{"formula": "clean ruthenium (0001) versus OH-terminated amorphous SiO2 (4.1 OH/nm²)", "case": "initial uptake of (1-ethyl-1,4-cyclohexadiene)(ethylbenzene)ruthenium after the inhibitor bis(dimethylamino)dimethylsilane (100 Pa; a full layer wherever it stays), precursor pressure of 10 Pa", "xc": "transition-state theory on optB88-vdW//r2SCAN+rVV10 (no better than guessing on published processes)", "remark": "r2SCAN+rVV10 missed its lab check on sticking probabilities; first steps on ideal surfaces, not a film's selectivity; one patch of a glass that a learned potential made; the reference surface relaxed to a lower form; the slab has a lower form; this approach missed its lab check on selectivity; uptake on Ru(0001) is rough; uptake on SiO2 is rough", "log10 of the uptake rate on Ru(0001) over that on SiO2 (150 °C)": 0.8, "log10 of the uptake rate on Ru(0001) over that on SiO2 (250 °C)": 1.0, "log10 of the uptake rate on Ru(0001) over that on SiO2 (350 °C)": 1.1}